Computed values

SnCdSeTe (P63mc), on the lattice of SnZnSeTe | AK13 | CBM effective mass: 0.38 m₀